Task: estimate the r²SCAN result for the 1s core orbital of oxygen in rhombohedral copper scandium oxide (reference: IrO2, in space group 136).
Answer: binding energy from the valence band top 529.66 eV, binding energy shift -0.34 eV, initial state part of the shift -1.73 eV and screening part of the shift 1.40 eV